At the r2SCAN+rVV10 level, one triplet O2 molecule in hydrogenated amorphous silicon carbonitride (SiCN:H) with 39% H (modelled as Si36N22C28H54) (at one cell's bottleneck, centred 2.04 Å from the nearest atom of the undisturbed glass, closest contact O to H 2.20 Å, at the transition state) (remark: the glass is a bond-switching model; the search can miss sites where the gas takes an electron or reacts) shows a guest harm. vib. freq. (highest, glass fixed) of 1570 1/cm, an ω_harm of the guest (2nd highest mode, fixed host) of 200 1/cm, a 3rd highest harmonic frequency of the guest (host atoms fixed) of 170 1/cm, a rigid-host harmonic frequency ω of guest mode 4 (in descending order of frequency) of 150 1/cm and a rigid-host harmonic frequency ω of guest mode 5 (in descending order of frequency) of 100 1/cm.
According to r2SCAN+rVV10, one HCl molecule in densified a-SiO2 (static structure, most stable location in one simulation box, center-to-nearest-atom distance in undisturbed glass: 2.78 Å, shortest contact: H···O 1.84 Å) (remark: the glass is a bond-switching model; for the intact gas, which may also react with the glass) has a guest harm. vib. freq. (highest, glass fixed) of 2760 1/cm, an ω_harm of the guest (2nd highest mode, fixed host) of 460 1/cm, a 3rd highest harmonic frequency of the guest (host atoms fixed) of 320 1/cm, a rigid-host harmonic frequency ω of guest mode 4 (in descending order of frequency) of 200 1/cm, a rigid-host harmonic frequency ω of guest mode 5 (in descending order of frequency) of 130 1/cm and a rigid-host harmonic frequency ω of guest mode 6 (in descending order of frequency) of 100 1/cm.
At the r2SCAN+rVV10 level, one CH4 molecule in amorphous SiO2 containing one OH for every six silicon atoms (simulated as Si36O75H6) (static structure, most stable location in one simulation box, center-to-nearest-atom distance in undisturbed glass: 3.3 Å, shortest contact: H···O 2.73 Å) (remark: the glass is a bond-switching model) shows a rigid-host harmonic frequency ω of guest mode 7 (in descending order of frequency) of 1320 1/cm, a rigid-host harmonic frequency ω of guest mode 8 (in descending order of frequency) of 1310 1/cm, a rigid-host harmonic frequency ω of guest mode 9 (in descending order of frequency) of 1300 1/cm, a rigid-host harmonic frequency ω of guest mode 10 (in descending order of frequency) of 200 1/cm, a rigid-host harmonic frequency ω of guest mode 11 (in descending order of frequency) of 140 1/cm and a rigid-host harmonic frequency ω of guest mode 12 (in descending order of frequency) of 120 1/cm.
At the r2SCAN+rVV10 level, one N2 molecule in porous methylated silica glass (SiCOH) containing two CH3 groups per three Si (modeled by Si27C18O45H54) (TS geometry at one supercell's bottleneck, centred 2.87 Å from the nearest atom of the empty host, with a closest N–H contact of 2.90 Å) (remark: the glass is a bond-switching model; a lower path may be missing; the top is approximate, as no saddle converged) shows a guest harm. vib. freq. (highest, glass fixed) of 2500 1/cm, an ω_harm of the guest (2nd highest mode, fixed host) of 50 1/cm, a 3rd highest harmonic frequency of the guest (host atoms fixed) of 40 1/cm, a rigid-host harmonic frequency ω of guest mode 4 (in descending order of frequency) of 40 1/cm and a rigid-host harmonic frequency ω of guest mode 5 (in descending order of frequency) of 30 1/cm.
At the r2SCAN+rVV10 level, one Ne atom in amorphous Si-O-C network in which 9% of the atoms are C and none are H (model stoichiometry Si42C10O64) (saddle point at the diffusion bottleneck in one simulation cell, ring of 14 Si + 1 C + 13 O, center 2.97 Å from the nearest unperturbed host atom, closest contact d(Ne–O) = 2.97 Å) (remark: the glass is a bond-switching model; the top is approximate, as no saddle converged) shows a guest harm. vib. freq. (highest, glass fixed) of 60 1/cm and an ω_harm of the guest (2nd highest mode, fixed host) of 30 1/cm.
According to r2SCAN+rVV10, one Ne atom in Si22C22O33H66 supercell representing low-k OSG (SiCOH) with one terminal methyl per Si (static structure, most stable location in one simulation box, center-to-nearest-atom distance in undisturbed glass: 2.65 Å, shortest contact: Ne···H 2.66 Å) (remark: the glass is a bond-switching model) has a guest harm. vib. freq. (highest, glass fixed) of 60 1/cm, an ω_harm of the guest (2nd highest mode, fixed host) of 40 1/cm and a 3rd highest harmonic frequency of the guest (host atoms fixed) of 30 1/cm.
At the r2SCAN+rVV10 level, one CH4 molecule in Si4O5N2 with an amorphous structure (static structure, most stable location in one simulation box, center-to-nearest-atom distance in undisturbed glass: 2.53 Å, shortest contact: H···O 2.20 Å) (remark: a learned potential made the glass) shows a rigid-host harmonic frequency ω of guest mode 13 (in descending order of frequency) of 240 1/cm, a rigid-host harmonic frequency ω of guest mode 14 (in descending order of frequency) of 170 1/cm and a rigid-host harmonic frequency ω of guest mode 15 (in descending order of frequency) of 140 1/cm.
At the r2SCAN+rVV10 level, one Xe atom in hydrogenated amorphous silicon carbide (SiC:H) with 42% H (modelled as Si40C44H60) (at one cell's lowest site, centred 2.87 Å from the nearest atom of the undisturbed glass, closest contact Xe to H 2.90 Å, at rest) (remark: the glass is a bond-switching model) shows a guest harm. vib. freq. (highest, glass fixed) of 60 1/cm, an ω_harm of the guest (2nd highest mode, fixed host) of 50 1/cm and a 3rd highest harmonic frequency of the guest (host atoms fixed) of 40 1/cm.
At the r2SCAN+rVV10 level, one H2O molecule in a-C:H network whose H atomic fraction is 36% (represented by C96H54) (static, min.-energy site, 1 cell, d(center–nearest atom) = 2.38 Å in pristine glass, min. contact d(H···H) = 2.19 Å) (remark: the glass is a bond-switching model; for the intact gas, which may also react with the glass) shows a rigid-host harmonic frequency ω of guest mode 7 (in descending order of frequency) of 170 1/cm, a rigid-host harmonic frequency ω of guest mode 8 (in descending order of frequency) of 130 1/cm and a rigid-host harmonic frequency ω of guest mode 9 (in descending order of frequency) of 80 1/cm.
At the r2SCAN+rVV10 level, one Kr atom in SiOCN glass (H atomic fraction 11%, model stoichiometry Si40O40N18C10H14) (static structure, most stable location in one simulation box, center-to-nearest-atom distance in undisturbed glass: 2.99 Å, shortest contact: Kr···H 3.00 Å) (remark: the glass is a bond-switching model) shows a guest harm. vib. freq. (highest, glass fixed) of 40 1/cm, an ω_harm of the guest (2nd highest mode, fixed host) of 30 1/cm and a 3rd highest harmonic frequency of the guest (host atoms fixed) of 10 1/cm.
At the r2SCAN+rVV10 level, one HF molecule in a-Si:H with 10 at.% H (H12Si108 model) (static, min.-energy site, 1 cell, d(center–nearest atom) = 2.22 Å in pristine glass, min. contact d(H···H) = 1.47 Å) (remark: a learned potential made the glass; for the intact gas, which may also react with the glass) shows a guest harm. vib. freq. (highest, glass fixed) of 3560 1/cm, an ω_harm of the guest (2nd highest mode, fixed host) of 450 1/cm, a 3rd highest harmonic frequency of the guest (host atoms fixed) of 430 1/cm, a rigid-host harmonic frequency ω of guest mode 4 (in descending order of frequency) of 170 1/cm, a rigid-host harmonic frequency ω of guest mode 5 (in descending order of frequency) of 80 1/cm and a rigid-host harmonic frequency ω of guest mode 6 (in descending order of frequency) of 70 1/cm.
According to r2SCAN+rVV10, one Kr atom in fluorosilicate glass (SiOF) with 7% F (modelled as Si36F8O68) (at one cell's bottleneck, in a ring of 11 Si and 11 O atoms, centred 1.65 Å from the nearest atom of the undisturbed glass, closest contact Kr to F 2.71 Å, at the transition state) (remark: the glass is a bond-switching model) has a guest harm. vib. freq. (highest, glass fixed) of 170 1/cm and an ω_harm of the guest (2nd highest mode, fixed host) of 100 1/cm.
According to r2SCAN+rVV10, one Ne atom in amorphous hydrogenated silicon nitride (SiN:H) with 20 atomic percent hydrogen (simulation cell Si44N62H26) (static structure, most stable location in one simulation box, center-to-nearest-atom distance in undisturbed glass: 2.27 Å, shortest contact: Ne···H 2.31 Å) (remark: the glass is a bond-switching model) has a guest harm. vib. freq. (highest, glass fixed) of 150 1/cm, an ω_harm of the guest (2nd highest mode, fixed host) of 90 1/cm and a 3rd highest harmonic frequency of the guest (host atoms fixed) of 60 1/cm.
According to r2SCAN+rVV10, one He atom in amorphous organosilica (SiCOH) with a quarter of its siloxane linkages replaced by Si-CH2-Si (represented by Si32C16O48H32) (static structure, most stable location in one simulation box, center-to-nearest-atom distance in undisturbed glass: 2.93 Å, shortest contact: He···H 2.93 Å) (remark: the glass is a bond-switching model) has a guest harm. vib. freq. (highest, glass fixed) of 90 1/cm.
At the r2SCAN+rVV10 level, one triplet O2 molecule in borophosphosilicate glass (Si28B6P4O75, B:P:Si = 3:2:14) (at one cell's bottleneck, in a ring of 5 Si, 1 B, 1 P and 7 O atoms, centred 1.99 Å from the nearest atom of the undisturbed glass, closest contact O to O 2.50 Å, at the transition state) (remark: the glass is a bond-switching model; the search can miss sites where the gas takes an electron or reacts) shows a guest harm. vib. freq. (highest, glass fixed) of 1620 1/cm, an ω_harm of the guest (2nd highest mode, fixed host) of 250 1/cm, a 3rd highest harmonic frequency of the guest (host atoms fixed) of 240 1/cm, a rigid-host harmonic frequency ω of guest mode 4 (in descending order of frequency) of 190 1/cm and a rigid-host harmonic frequency ω of guest mode 5 (in descending order of frequency) of 110 1/cm.
At the r2SCAN+rVV10 level, one HF molecule in PSG with a 1:8 P:Si atomic ratio (modeled as Si32P4O74) (saddle point at the diffusion bottleneck in one simulation cell, ring of 8 Si + 1 P + 9 O, center 2.24 Å from the nearest unperturbed host atom, closest contact d(H–O) = 1.51 Å) (remark: the glass is a bond-switching model) shows a guest harm. vib. freq. (highest, glass fixed) of 3360 1/cm, an ω_harm of the guest (2nd highest mode, fixed host) of 940 1/cm, a 3rd highest harmonic frequency of the guest (host atoms fixed) of 620 1/cm, a rigid-host harmonic frequency ω of guest mode 4 (in descending order of frequency) of 290 1/cm and a rigid-host harmonic frequency ω of guest mode 5 (in descending order of frequency) of 220 1/cm.